compound & space group & system & theory & remark & result \\
\hline
monoclinic HfZrFe$_{2}$Cu intermetallic & Cc & - & PET-OMat-S (machine-learned potential) & - & bulk modulus 142 GPa \\
orthorhombic lanthanum zinc gallium germanide La$_{2}$Zn$_{3}$GaGe$_{4}$ & C222 & point defect $\mathrm{Sr_{La}}$, 1/6 substitution & DFT (PBEsol) & - & density of states within about 0.4 eV of the Fermi level 0.325 states/eV per atom \\
chalcopyrite CdGeP2 & I-42d & V substituting for Ge, 1 in 8 & PET-OMat-S (machine-learned potential) & - & substitution energy 0.19 eV \\
GaAl3BAs5 & Imm2 & (100) surface, 5.8 Å film & r2SCAN meta-GGA & doubtful & work function 5.21 eV \\
HgGa2Se2Te2 & C2 & neutral Ar interstitial, 35-atom cell, from the pure elements & N12 & doubtful: it includes the strain energy of another functional's geometry & formation energy 2.12 eV \\
V4SnC2Se & P-6m2 & (11-20) surface, 7.7 Å film & r2SCAN meta-GGA & - & mean distance to the nearest neighbour 2.155 Å; distance between the film's outermost nuclei 7.613 Å; shortest distance between two atoms 1.929 Å \\
bulk Janus 2H-MoSSe & - & two-dimensional crystal, 2-layer & DFT-LDA & - & hole mass (harmonic mean over directions) 1.311 m_e \\
cubic iron silicide Fe$_{3}$Si & Fm-3m & point defect $\mathrm{Cr_{Si}}$, 1/8 substitution & rev-vdW-DF2 & doubtful: it includes the strain energy of another functional's geometry & substitution energy 1.62 eV \\
Pd2Se3 & R-3c & (0001) surface, 10.9 Å film & HSE06 hybrid DFT & - & calculated band gap 0.00 eV \\
(001) tetragonal scandium manganese germanide ScMnGe surface & P4/nmm & 20.2 Å slab & DFT (PBEsol) & - & mean distance to the nearest neighbour 2.565 Å; distance between the film's outermost nuclei 17.66 Å; shortest distance between two atoms 2.476 Å \\
tetragonal MgLa$_{2}$CBi & P4/mmm & point defect $\mathrm{Sn_{Mg}}$, 1/6 substitution & OFR2 & - & density of states within about 0.4 eV of the Fermi level 0.438 states/eV per atom \\
WMoSe2Te2 & Cm & sheet, 1 layer & GW (G0W0 from r2SCAN) & - & calculated smallest direct gap 1.986 eV \\